First-principles data

compound	symmetry	system	functional	remark	E_f [eV]
Ge2BiSb3Te8	Pm, #6	neutral point defect Ge_i, 28 atoms per supercell, pure elements as reference	AM05	doubtful: it includes the strain energy of another functional's geometry	1.32